{"formula": "ThCoSi", "sg": "P63/mmc", "case": "(10-12) surface", "xc": "DFT-r2SCAN", "work function [eV]": 3.68}
{"formula": "Au5K", "sg": "No. 191", "xc": "DFT-r2SCAN", "electrical resistivity at 300 K [uOhm cm]": 11.2}
{"formula": "Mg4MnO5", "sg": "R-3m", "xc": "r2SCAN+U", "r2SCAN+U BTE phonon MFP at 50% thermal conductivity accumulation at 300 K [nm]": 11.7, "four-phonon scattering fraction for heat-carrying modes at 300 K from the Boltzmann transport equation with r2SCAN+U [%]": 10.1}
{"formula": "AuInTe4Zn2", "sg": "No. 82", "xc": "perturbation theory (r2SCAN)", "clamped-ion permittivity ε∞ used for AMSET transport calculations": 10.5}